Computed values

crystal	space group	system	functional	remark	isotropic hyperfine parameter a for ¹⁷O [MHz]	anisotropic part b of the ¹⁷O hyperfine interaction (A∥ = a$_{iso}$ + 2b) [MHz]
α-aluminum(III) oxide	R$\bar{3}$c	Y–Y complex (Y$_{Al}$–Y$_{Al}$), charge -1, spin 1/2, about C1 symmetry, nucleus: O with 3 Al at 1.79 to 1.97 Å and 1 Y at 2.11 Å, 3.25 Å from the atom with the most spin	r2SCAN on HSE06 geometries	in a test radical the isotropic part was over 25% off the all-electron value	-70.2	-8.08
monoclinic hafnium(IV) oxide	-	Al–Cu complex (Al$_{Hf}$–Cu$_{i}$), charge +3, spin 1/2, about C1 symmetry, nucleus: O with 1 Cu at 1.80 Å, 1 Al at 2.18 Å and 2 Hf at 2.23 to 2.36 Å, 2.61 Å from the atom with the most spin	r2SCAN on HSE06 geometries	in a test radical the isotropic part was over 25% off the all-electron value	-5.35	-6.08